Computed values

crystal & space group & case & functional & cell volume per atom [Å3/atom] \\
\hline
In₂Al₃P₅ & I4̄m2, tetragonal & at 1 GPa & r²SCAN & 22.2 \\
LiRuF6 & P312 & -1.2% biaxial strain in the (0001) plane & r2SCAN-L & 11.4 \\
MgY₂In & Immm, orthorhombic & - & HSEsol & 25.7 \\
LuAlTa₂O₈ & Cmmm, orthorhombic & - & GGA-PBEsol & 11.5 \\
Sc₃Se₂S₂ & C2/m, monoclinic & +3% biaxial strain parallel to (001) & r²SCAN & 22.3 \\
CsScBiH & P3m1 & - & HSE & 34.8 \\
PdAg₃N & Pm3̄m, cubic & - & OFR2 & 15.0 \\
HfSnSe₂Te₂ & Pm, monoclinic & - & BEEF-vdW & 32.7 \\
Ti3In & I4/mmm & +1% uniaxial strain along [001] & HSE & 18.0 \\
Ag₂TeI₄ & I4/m, tetragonal & -0.8% biaxial strain parallel to (100) & GGA-PBEsol & 34.2 \\
half-Heusler TiRhSb & - & - & r²SCAN & 19.0 \\
Sr₂PtAl & R3m, rhombohedral & - & MACE-MPA-0 (machine-learned potential) & 34.0 \\